r²SCAN run on AlBAs2 (#160), with the lattice vectors of GaBAs2 finished: lowest optical phonon at the zone centre (negative if imaginary) = 94.51 cm⁻¹
Tersoff (force field) run on ordered Ge0.3Si0.7 (#44) finished: lowest optical phonon at the zone centre (negative if imaginary) = 101.9 cm⁻¹
SevenNet-l3i5 (machine-learned potential) run on NiPdPtFe (#47) finished: lowest optical phonon at the zone centre (negative if imaginary) = 64.69 cm⁻¹
MACE-MPA-0+D3(BJ) (machine-learned potential) run on CoSbS (cobalt sulfoantimonide) (#198), -0.8% (001) biaxial strain finished: lowest optical phonon at the zone centre (negative if imaginary) = 120.2 cm⁻¹
PET-OMAD-S (machine-learned potential) run on ordered GeTe0.25Se0.75 (#160), under 2 GPa pressure finished: lowest optical phonon at the zone centre (negative if imaginary) = 54.24 cm⁻¹
GGA-PBE run on Zn2BeS2Te (#44) finished: lowest optical phonon at the zone centre (negative if imaginary) = 71.09 cm⁻¹, mean electronic relative permittivity = 6.681, long-wavelength refractive index (mean over directions) = 2.585
GGA-PBEsol run on ordered Ga0.25Al0.75N (#6), +0.75% (001) biaxial strain finished: lowest optical phonon at the zone centre (negative if imaginary) = 173.6 cm⁻¹, mean electronic relative permittivity = 4.867, long-wavelength refractive index (mean over directions) = 2.206
GGA-PBEsol run on Si5C3 (P-43m) finished: lowest optical phonon at the zone centre (negative if imaginary) = 240.3 cm⁻¹